DFT results

r2SCAN+rVV10 predicts that monoclinic YCoIn (C2/m, #12) (remark: doubtful: it includes the strain energy of another functional's geometry) has a formation energy from the elements of -0.28 eV per atom.
PET-MAD-S 1.6 (machine-learned potential) predicts that monoclinic La6PAs5 (C2/m, #12) has a formation energy from the elements of -1.83 eV per atom.
N12 gives triclinic C7H7NO3Se (P-1, #2) (remark: doubtful: it includes the strain energy of another functional's geometry) a formation energy from the elements of -0.12 eV per atom.
HSE06 predicts that tetragonal FeRuPt4Ni4 (P4mm, #99) has a formation energy from the elements of -0.23 eV per atom.
PET-OMat-S (machine-learned potential) predicts that monoclinic Nb2TaC2 (C2/c, #15) has a formation energy from the elements of -0.59 eV per atom.
r2SCAN gives Nb4CoNi3Ge4 (I-42m) a formation energy from the elements of -0.46 eV per atom.
PET-OMAD-S (machine-learned potential) gives tetragonal B2Al3N4P (I-4m2, #119) a formation energy from the elements of -0.98 eV per atom.
LDA predicts that rhombohedral Pt2Se3 (R-3m, #166) (remark: doubtful: it includes the strain energy of another functional's geometry) has a formation energy from the elements of -0.23 eV per atom.